DFT-r2SCAN run on wurtzite AlN [P6_3mc, #186], Y-Hf pair (Y_Al–Hf_Al), charge +1 (remark: such values missed their lab check) finished: N 1s binding energy shift relative to defect-free bulk in the initial-state approximation (single atom 1.3 Å from the defect centre) = 0.60 eV, N 1s binding energy shift relative to defect-free bulk in the initial-state approximation (single atom 2.0 Å from the defect centre) = 1.04 eV, N 1s binding-energy shift from the defect-free crystal in the initial-state approximation (average of 2 atoms 2.7 Å from the defect center) = -0.03 eV, N 1s binding-energy shift from the defect-free crystal in the initial-state approximation (average of 2 atoms 3.1 Å from the defect center) = 0.67 eV, N 1s binding energy shift relative to defect-free bulk in the initial-state approximation (single atom 3.3 Å from the defect centre) = 0.62 eV, N 1s binding energy shift relative to defect-free bulk in the initial-state approximation (single atom 3.6 Å from the defect centre) = 0.09 eV
binary-encounter-Bethe (BEB) theory on G0W0 levels//ωB97X-D3(BJ) run on gaseous SiCl2(PMe3), name: dichloro(trimethylphosphine)silicon (remark: not checked against measurements) finished: total electron-impact ionization cross section at 8 eV = 0.0235 Å², total electron-impact ionization cross section at 10 eV = 0.686 Å², total electron-impact ionization cross section at 12 eV = 1.87 Å², total electron-impact ionization cross section at 15 eV = 4.87 Å², total electron-impact ionization cross section at 20 eV = 10.6 Å², total electron-impact ionization cross section at 30 eV = 18.3 Å²
RPBE run on Al diffusion along the coincidence interface of Ru(0001) with Si-terminated 3C-SiC(111), matched at 4:3 surface cells, rotated by 30°, SiC strained by 1.4% and 1.4% (remark: the same calculation in r2SCAN missed its lab check; an idealized interface) finished: migration energy of the substitutional aluminum–ruthenium vacancy complex along [2-1-10] = 1.74 eV, migration energy of the substitutional aluminum–ruthenium vacancy complex along [01-10] = 1.74 eV
r2SCAN+rVV10 run on Al/Nb co-doped tetragonal HfO2 (P42/nmc) with 6.25% Al and 6.25% Nb on the cation sites, clamped to the polar phase's (001) plane at 0% biaxial strain, in its own lowest orientation, one quasi-random Hf28Al2Nb2O64 cell (remark: the tetragonal cell is distorted, and is tetragonal only on average) finished: average bond length of O = 2.081 Å
DFT-r2SCAN run on polar orthorhombic (Pca21) ZrO2 with Sc on 12.5% of the cation sites and compensating vacancies on 3.12% of the O sites, (001) film at -2% biaxial strain, one quasi-random Zr28Sc4O62 cell, uniform polarization reversal through the tetragonal structure (remark: not checked against measurements; the polar phase is strongly distorted) finished: barrier height for polarization switching = 10.2 meV per formula unit, relative energy of the reversed state (initial state = 0, dopants not redistributed) = 7.6 meV per formula unit, half of the polarisation reversal 2P_s along the c-axis = 40.0 μC cm⁻²
optB88-vdW//rev-vdW-DF2 run on reaction Al(CH3)(Cp)* → Al(CH3)* + (Cp)* on Al/Cu-terminated η2-CuAl(001) (axes b < c < a) (remark: this method puts whole depositions too far uphill) finished: reaction energy with each species adsorbed separately = -0.32 eV
r2SCAN on HSE06 geometries run on wurtzite GaN [P6_3mc, #186], Mn-B pair (Mn_Ga–B_Ga), charge +1, spin 3/2, about C1 symmetry, nucleus: Mn with 4 N at 1.87 to 1.94 Å, part of the defect and with the most spin (remark: not checked against measurements) finished: C_Q(⁵⁵Mn) = -71.6 MHz
LAK on r2SCAN geometries run on a-In–Ga–Zn–O with cation ratio In:Ga:Zn = 1:1:2, O atom (bonded to 1 In, 1 Ga and 1 Zn; 3.56 Å from the defect) at an O vacancy with one H 3.1 Å away (charge -1; as H on metal; the missing O was bonded to 2 Ga and 1 Zn; the metals nearest to the vacant site are In at 1.8 Å, Zn at 2.1 Å, Ga at 2.7 Å, In at 3.0 Å and Ga at 3.1 Å) (remark: such values missed their lab check; a learned potential made the glass; it may ionize in a larger cell; metals trap two of the electrons, and in HSE06 such forms are almost never as stable as charge +1) finished: nuclear quadrupole coupling constant C_Q of ¹⁷O = 4.54 MHz
r2SCAN+rVV10 + harmonic transition-state theory on rescaled r2SCAN geometries and vibrations run on TiAlN2 [I4_1/amd, #141], diffusion of interstitial C, at rest C takes a site of N and pushes that atom out, in the slowest direction, along [001] (remark: not checked against measurements; most of the impurity would be trapped at vacancies, so a measured diffusivity would be lower) finished: log10 diffusivity (m²/s, T = 100 °C) = -39.7, log10 diffusivity (m²/s, T = 400 °C) = -24.7, log10 diffusivity (m²/s, T = 800 °C) = -17.7, Arrhenius activation energy E_a of diffusion at 400 °C = 2.50 eV, log₁₀ of the diffusivity prefactor in m²/s at 400 °C = -6.0
DFT-r2SCAN run on a-In–Ga–Zn–O with cation ratio In:Ga:Zn = 2:1:2, O atom (bonded to 2 In and 1 Ga; 3.08 Å from the defect) at an O vacancy holding two H (charge 0; as two H on metals; the missing O was bonded to 1 In, 1 Ga and 1 Zn; nearest metals Ga at 1.7 Å, Zn at 2.1 Å, In at 2.2 Å, Zn at 3.4 Å and Ga at 3.5 Å) (remark: not checked against measurements; a learned potential made the glass; with the core hole its sign may differ) finished: initial-state contribution to the O 1s binding energy shift from the average over O atoms in the defect-free film = -0.17 eV, O 1s binding energy shift without final-state effects, relative to the same atom in the absence of the defect = 0.07 eV
HISS run on cubic diamond (C), In substitutional (In_C), net spin 2 μB at charge +1 and 1 μB at charge 0 (remark: such values missed their lab check) finished: emission FWHM at 0 K for electron capture in charge state +1 = 0.33 eV
DFT-r2SCAN run on P_Mo at the coincidence interface of tetragonal MoSi2(110) with TiN(001), one solute atom per 1.06 nm², matched at 6:12 surface cells, rotated by 1.7°, TiN strained by 2.7% and -3.8% (remark: not checked against measurements; an idealized interface, with no sites tried inside the TiN) finished: surface segregation energy of a substitutional solute from bulk MoSi2 onto the MoSi2 fracture surface (< 0 when bound) = -5.83 eV
r2SCAN+rVV10 run on glassy CaMgSi2O6, reaction Mg-O + NH3 → Mg-NH2 + H-O of one molecule with one Mg-O bond, at one 1.97 Å bond picked for a low product, with the attacked Mg bonded to 4 O, and the leaving O to 1 Si and 2 Mg at angles of 112° and 125° to the bond, before the molecule comes (remark: a learned potential made the glass) finished: partial charge of the attacked magnesium from Bader analysis = 1.68 e, Bader charge on the leaving O atom = -1.64 e
DFT-r2SCAN run on interstitial H atom near the interface of a Si3N4 layer on Si(001), 0.4 Å into the amorphous Si3N4 from interface 1, bonded to 1 N at charge +1, bonded to 1 Si at charge -1, Fermi level at the VBM of Si, against H2 molecules (remark: one site in one model; its rebonding leaves an atom further out short of a bond; not checked against measurements) finished: E^f (q = 0) = 1.20 eV
DFT-r2SCAN run on H interstitial in amorphous In-Zn-O (In:Zn = 1:2), 156-atom sample no. 4, Fermi level at the conduction band minimum, against ½H2 (remark: a learned potential made the glass; the activation energy is too high, to judge by measurements) finished: E_form,min + E_mig (long-range), charge +1 = -0.26 eV
rev-vdW-DF2 run on ring adsorbate cyclo[C(CH3)CH2CH2CH2CH2] on ScSi(010) (Sc/Si-terminated, c < a < b) (remark: this method missed its lab check) finished: formation energy (reference species: CH4(g), H2(g)) = 3.77 eV